Within r²SCAN+rVV10, Cl-substituted α-quartz SiO$_2$(0001) (1.4 O nm⁻² removed from the clean siloxane surface, 2 Cl added per O removed) (cell area 1.44 nm²) (remark: a rebuilt layer, which a real surface needn't reach; from a provisional projection) is found to have a back-bond strength as mean ICOHP before modification, Si–O bonds that stay intact at surface Si bonding to 1 added Cl of -9.12 eV and a ⟨ICOHP⟩ of intact Si–O backbonds, after modification, surface Si with 1 added Cl of -8.97 eV.

Within ωB97M-V//ωB97X-D3(BJ), the gas-phase dissociation Se(iPr)2⁻ (in loosely held pieces) → Se(iPr)⁻ + iPr (remark: not checked against measurements; the ion is at best metastable) is found to have a ΔE of dissociation at 0 K of 0.24 eV.

The F$_\text{C}$–N$_\text{i}$ center in 4H-SiC [P6$_3$mc, #186] (4H polytype, charge +1, spin 1/2, on the hexagonal site of C, about Cs symmetry, nucleus: N with 3 Si at 1.78 to 1.86 Å and 1 F at 1.96 Å, part of the defect and with the most spin) was studied in HSE06 (remark: a lower, rearranged state exists), where its ¹⁴N principal hyperfine coupling constant (smallest in magnitude) equals -2.05 MHz, its principal component of A(¹⁴N) with the second-largest magnitude equals -2.26 MHz, its largest-magnitude principal component of the nitrogen-14 hyperfine interaction equals 111 MHz and its core polarisation term of the ¹⁴N isotropic HFCC equals -38.4 MHz.

Within r2SCAN, an O atom (of a hydroxyl; neighbours Ga at 1.94 Å (which has 4 O), Zn at 2.08 Å (4 O), Zn at 2.11 Å (4 O); H at 0.986 Å; 0.99 Å from the defect) at interstitial H (charge +1; as a hydroxyl; nearest metals Zn at 2.5 Å, Ga at 2.5 Å, Zn at 2.5 Å, Ga at 2.7 Å and Zn at 3.0 Å) in amorphous InGaZnO$_4$ with a low mass density of 5.53 g cm⁻³ (remark: such values missed their lab check; a learned potential made the glass) is found to have a C_Q (e²qQ/h) of ¹⁷O of -5.34 MHz and an electric field gradient asymmetry parameter of 0.60.